First-principles data

With DFT-r2SCAN, we obtain for K3BaMgSn (P4/nmm) a volume per atom of 54.3 Å3/atom.
Calculations on Ru$_{2}$VGa (Cmcm) with DFT-PBE yield a volume per atom of 13.6 Å3/atom.